Computed values

crystal	system	method	result
orthorhombic PdSi	(001) surface, 12.2 Å film	LDA	work function Φ 4.70 eV
CdHg₂Te₃	film, in (010) orientation,, about 14 Å thick ({110} on the underlying cubic axes)	HSE06	calculated direct gap E_g,dir 1.268 eV